Computed values

- BaSrCa<sub>2</sub>Se<sub>4</sub> (space group P2/m): r2SCAN+rVV10 and r2SCAN frequency of the strongest IR mode 137 cm^-1, I<sub>IR</sub> of the strongest band 413 km/mol, infrared intensity sum 1980 km/mol, maximum polar-mode LO frequency ω<sub>LO</sub> 249 cm^-1
- defect chalcopyrite HgAl<sub>2</sub>Se<sub>4</sub>, electron transport: r2SCAN + spin-orbit coupling 900 K Seebeck coefficient when doped to 1e+18 carriers per cubic centimeter -449 μV/K, 900 K Seebeck coefficient when doped to 1e+19 carriers per cubic centimeter -258 μV/K, 900 K Seebeck coefficient when doped to 1e+20 carriers per cubic centimeter -119 μV/K
- Mn(N<sub>2</sub>H<sub>5</sub>)<sub>2</sub>(SO<sub>4</sub>)<sub>2</sub> (manganese hydrazinium sulfate) (space group P-1): r2SCAN+U+rVV10 per-axis rms displacement of Mn atoms from equilibrium at 298 K 0.111 Å, per-axis rms displacement of N atoms from equilibrium at 298 K 0.119 Å, per-axis rms displacement of H atoms from equilibrium at 298 K 0.185 Å, per-axis rms displacement of S atoms from equilibrium at 298 K 0.102 Å, per-axis rms displacement of O atoms from equilibrium at 298 K 0.132 Å
- Mg<sub>3</sub>Se<sub>2</sub>S (space group Immm): r2SCAN Mg rms displacement from equilibrium along a, ⟨u_a²⟩^(1/2), at 298 K 0.103 Å, √⟨u_b²⟩ of Mg at 298 K 0.105 Å, rms vibrational amplitude of magnesium in the c direction at 298 K 0.102 Å, Se rms displacement from equilibrium along a, ⟨u_a²⟩^(1/2), at 298 K 0.085 Å, √⟨u_b²⟩ of Se at 298 K 0.082 Å, rms vibrational amplitude of selenium in the c direction at 298 K 0.085 Å